{"compound": "GaSiAsSe", "space_group": "#156", "method": "r²SCAN and r²SCAN+rVV10", "highest polar longitudinal frequency [cm-1]": 450}